First-principles data

With r2SCAN, we obtain for Ba3CaLa2Nb2O12 (Pm) (remark: doubtful: the cell and its end members may not have kept one structure) an energy of mixing from Ba2LaNbO6 and Ca2LaNbO6 in the C2/m structure of 20.04 meV/atom.
Calculations on Nb2La2Ca3BaO12 (Pm) with HSE06 (remark: doubtful: the cell and its end members may not have kept one structure) yield an energy of mixing from Ba2LaNbO6 and Ca2LaNbO6 in the C2/m structure of 18.30 meV/atom.